First-principles data

## Pr2NiZrO6 [P21/c]
r2SCAN+U results
M_tot (excl. 4f): 0.00 μB per formula unit

## Pr2Fe17C3 [R-3m]
r2SCAN results
M_tot (excl. 4f): 42.17 μB per formula unit
magnetization excluding 4f moments: 1.73 T
percent spin polarization at the Fermi level excluding 4f moments: 28

## quadruple perovskite PrCu3Fe4O12
r2SCAN+U results
M_tot (excl. 4f): 0.00 μB per formula unit

## TbCo4B [P6/mmm]
r2SCAN results
M_tot (excl. 4f): 4.44 μB per formula unit
magnetization excluding 4f moments: 0.70 T
percent spin polarization at the Fermi level excluding 4f moments: -28

## Tm2Fe17C3 [R-3m]
r2SCAN results
M_tot (excl. 4f): 41.80 μB per formula unit
magnetization excluding 4f moments: 1.80 T
percent spin polarization at the Fermi level excluding 4f moments: 39

## ErAcNpO6 [P-31c]
r2SCAN results
M_tot (excl. 4f): 1 μB per formula unit
magnetization excluding 4f moments: 0.079 T

## Pr3Ni13B2 [P6/mmm]
r2SCAN results
M_tot (excl. 4f): 0.00 μB per formula unit

## Cs2Pr2PaS6 [C2/m]
r2SCAN+rVV10 results
M_tot (excl. 4f): 1 μB per formula unit
magnetization excluding 4f moments: 0.032 T

## SmFeGe2O7 [P2_1/c]
r2SCAN+U results
M_tot (excl. 4f): 0.00 μB per formula unit

## NdCoB5O10 [P2_1/c]
r2SCAN+U results
M_tot (excl. 4f): 3 μB per formula unit
magnetization excluding 4f moments: 0.22 T

## TmVO3 [Pnma]
r2SCAN+U results
M_tot (excl. 4f): 0.00 μB per formula unit

## Sm-211 (BaSm2CuO5)
r2SCAN+U results
M_tot (excl. 4f): 0.00 μB per formula unit

## DyCo12B6 [R-3m]
r2SCAN results
M_tot (excl. 4f): 9.56 μB per formula unit
magnetization excluding 4f moments: 0.60 T
percent spin polarization at the Fermi level excluding 4f moments: -30

## Er3FeGe3 [Cmcm]
r2SCAN results
M_tot (excl. 4f): 2.55 μB per formula unit
magnetization excluding 4f moments: 0.21 T
percent spin polarization at the Fermi level excluding 4f moments: 31

## LiNd2IrO6 [P21/c]
r2SCAN results
M_tot (excl. 4f): 0.00 μB per formula unit

## Rb2HoPuTe4 [P2/m]
r2SCAN+rVV10 results
M_tot (excl. 4f): 0.00 μB per formula unit